Simulation summary

Compound	Case	Method	Remark	C_Q(⁷¹Ga) [MHz]
amorphous InGaZnO4 (cooled at 270 K/ps)	Ga atom (bonded to 4 O at 1.84 to 1.88 Å), defect-free, quenched sample 1	LAK on r2SCAN geometries	such values missed their lab check; a learned potential made the glass	22.6